Calculated properties

Within rev-vdW-DF2, the band of the C-H stretch of CH3 bonded to N (the 3rd highest in wavenumber of 3 such; one mode per cell) at the reacting site after the step SiMe3(NMe2) → SiMe3* + NMe2* on bare (0001) surface of hexagonal La2O3 (1.2 nm² supercell) (remark: such values missed their lab check in r2SCAN+rVV10; the product may have lower forms) is found to have a harmonic vibrational wavenumber ν̃ of 2626 cm⁻¹.
A gain peak (mostly the antisymmetric N-C stretch of CH3 bonded to N) in the infrared difference spectrum (after less before, reacting groups only, field normal to the surface, 20 cm-1 line width) of the step Hf-O-H* + Zr(NMe2)4 → Hf-O-Zr(NMe2)3* + HNMe2 (earlier: HfCl4 binds at O-H and loses Cl as HCl, then H2O replaces the grafted group's Cl with OH, releasing HCl (three times)) on α-cristobalite SiO2(101) surface with 4.9 single silanol groups per nm² (1.6 nm² supercell) was studied in r²SCAN+rVV10 (remark: such values missed their lab check in r2SCAN+rVV10; the product may have lower forms), where its harmonic vibrational wavenumber ν̃ equals 1179 cm⁻¹.
Within DFT (PBEsol), the band of the C-H stretch of CH3 bonded to Al and Hf (the lower in wavenumber of 2 such; one mode per cell) at the reacting site after the step O-H* + AlMe3 → O-AlMe2* + CH4 on hydroxylated m-HfO2(-111) surface (OH coverage: 2.3 nm⁻² terminal, 2.3 nm⁻² bridging) (1.3 nm² supercell) (remark: such values missed their lab check in r2SCAN+rVV10; the product may have lower forms) is found to have a harmonic vibrational wavenumber ν̃ of 2879 cm⁻¹.
Within PBEsol at r²SCAN's lattice, the (O_As + Ga_As) complex in GaAs (gallium arsenide) (charge +1, C1 symmetry, local vibrational mode: the highest of 2) (remark: the ground state's spin is unsure; the cell may be too small) is found to have a vibrational wavenumber in the harmonic approximation using a cell with 64 sites and a single k point of 438 cm⁻¹.
A gain peak (mostly the O-H stretch of weakly hydrogen-bonded OH bonded to two Al; the lower in wavenumber of 2 such) in the infrared difference spectrum (after less before, reacting groups only, field normal to the surface, 20 cm-1 line width) of the step Ru(chd)(CO)3 → Ru(chd)(CO)2* + CO (chd = 1,3-cyclohexadiene) on hydroxylated α-Al2O3(0001) with a bridging OH density of 15.3 nm⁻² (1.4 nm² supercell) was studied in r²SCAN+rVV10 (remark: such values missed their lab check in r2SCAN+rVV10; the product may have lower forms), where its harmonic vibrational wavenumber ν̃ equals 3760 cm⁻¹.
Within r²SCAN+rVV10, the band of the Si-O stretch of O bonded to Hf and Si (mixed with the Hf-O stretch of O bonded to Hf and Si; one mode per cell) at the reacting site before the step O-H* + O-HfCl3* → (O)2HfCl2* + HCl (earlier: HfCl4 binds at O-H and loses Cl as HCl) on Si(100)-(2×1) surface made up of H–Si–Si–OH dimers with all OH groups on one side of the row (1.2 nm² supercell) is found to have a harmonic vibrational wavenumber ν̃ of 944 cm⁻¹ and a harmonic wavenumber with deuterium substituted for hydrogen of 950 cm⁻¹.
The band of the rock of SH2 bonded to Zn (mixed with the wag of SH2 bonded to Zn; the lower in wavenumber of 2 such; 2 modes per cell) at the reacting site before the step S-H* + HfCl4 → S-HfCl3* + HCl on one-third dissociated H2S monolayer on zinc-blende ZnS(110) (one molecule per surface Zn, fragments SH and H) (1.2 nm² supercell) was studied in rev-vdW-DF2, where its harmonic freq. (intensity-weighted avg.) equals 590 cm⁻¹.
Within DFT (PBEsol), the band of the rock of CH3 bonded to Si (mixed with the antisymmetric Si-C stretch of CH3 bonded to Si; the 2nd highest in wavenumber of 3 such; 2 modes per cell) at the reacting site after the step SiMe3(NMe2) → SiMe3* + NMe2* on bare Ge(100), with buckled dimers (p(2×2)) (1.3 nm² cell) (remark: the product may have lower forms) is found to have a harmonic freq. (intensity-weighted avg.) of 722 cm⁻¹.
Within r²SCAN+rVV10, the band of the rock of CH3 bonded to C (mixed with the torsion of CH3 bonded to C; skeletal bend at CH bonded to two C and N; the 8th highest in wavenumber of 8 such; one mode per cell) at the reacting site after the step SiH3(NiPr2) → SiH3* + NiPr2* on bare Mo(110) (1.1 nm² cell) (remark: such values missed their lab check in r2SCAN+rVV10; the product may have lower forms) is found to have a harmonic vibrational wavenumber ν̃ of 360 cm⁻¹ and a harmonic wavenumber with deuterium substituted for hydrogen of 302 cm⁻¹.
Interstitial H in cubic Sc2O3 (Ia-3) (charge -1, C3 symmetry, local vibrational mode: the 2nd highest of 2) was studied in r2SCAN meta-GGA, where its ω_harm equals 965 cm⁻¹, its vibrational wavenumber in the harmonic approximation using a cell with 80 sites and a single k point equals 934 cm⁻¹ and its harmonic wavenumber with deuterium substituted for the hydrogen atom of the defect equals 736 cm⁻¹.
Within HSE06 at r²SCAN's lattice, As on Si's site next to interstitial C in 4H-SiC (P63mc) (4H polytype, charge 0, Cs symmetry, local vibrational mode: the 2nd highest of 2, mostly of atoms other than the defect's C, in a phonon gap) (remark: its lab check passed, but had no case like this) is found to have an ω_harm of 725 cm⁻¹.
The band of the antisymmetric P-H stretch of PH2 bonded to Si (one mode per cell) at the reacting site after the step PH3(g) → PH2* + H* (at the two atoms of one dimer (bare Si and bare Si)) on clean Si0.75Ge0.25(001)-(2×1) surface (2.4 nm² supercell) was studied in DFT (PBEsol) (remark: the product may have lower forms), where its harmonic vibrational wavenumber ν̃ equals 2279 cm⁻¹.